- NO on the Al/Ni-terminated (110) surface of NiAl: detailed balance with unit sticking on RPBE//rev-vdW-DF2 (remark: the same calculation in rev-vdW-DF2 missed its lab check on binding energies) log10 of the thermal desorption rate constant k_des in s⁻¹ at 200 °C 5.9, log10 of the thermal desorption rate constant k_des in s⁻¹ at 300 °C 7.8, log10 of the thermal desorption rate constant k_des in s⁻¹ at 400 °C 9.1
- reaction of the SiO₂ model cluster Si(OH)₃-OSiH₃ with two molecules of HF in water that breaks the Si–O bond, with 3 extra water molecules treated explicitly, 1 mol L⁻¹ preassembled etchant, via an associative pathway: PBE0-D3(BJ)/SMD//B3LYP-D4 (remark: this method missed its lab check) free energy of the pre-reaction complex with respect to the isolated reactants at 25 °C 16.1 kJ mol⁻¹, Gibbs free energy of the first transition state (Si-F bond formation and H transfer) relative to the separated reactants at 25 °C 60.8 kJ mol⁻¹, ΔG for forming the first intermediate, an adduct, from the separate reactants at 25 °C 41.4 kJ mol⁻¹, free energy of the second transition state (3 hydrogen transfers) with respect to the isolated reactants at 25 °C 46.4 kJ mol⁻¹, ΔG of the second intermediate vs. separated reactants (adduct, 25 °C) 44.1 kJ mol⁻¹, free energy of the product complex with respect to the isolated reactants at 25 °C 8.3 kJ mol⁻¹
- gaseous MoO2(OH)⁺, cation of: hydroxodioxomolybdenum: ωB97M-V//ωB97X-D3(BJ) ground-state multiplicity 1
- Cu₂O(100) with 5.6×10¹⁴ cm⁻² bridging OH (copper native oxide model), reaction O-H* + Ru(EtCp)2 → O-Ru(EtCp)* + EtCpH (Ru(EtCp)2 = bis(ethylcyclopentadienyl)ruthenium), 1.43 nm² slab cell, gas phase at 10 Pa: transition-state theory on r2SCAN+rVV10 (remark: this method missed its lab check on sticking probabilities; with estimated vibrations) log10(A / s⁻¹) for the reaction from the adsorbed state at 250 °C 13.5, log10 of the forward rate constant from the adsorbed state (s⁻¹) at 250 °C -5.9